crystal; symmetry; system; theory; computed band gap Eg [eV]
Ba2MgBi2; Cmc21; -2.4% uniaxial strain along [010]; DFT (r2SCAN); 0.9
IrPtGeSi; Pm, No. 6; -; rev-vdW-DF2; 0.0
InSiTe3; C2/m, No. 12; -; PBE0; 1.7
C20H8Cl2Mn2O8S2; P-1, No. 2; -; DD-RSH-CAM+SOC; 4.8